1. KHBr₂ (R3̄m, no. 166): r2SCAN elastic Debye temperature 74.17 K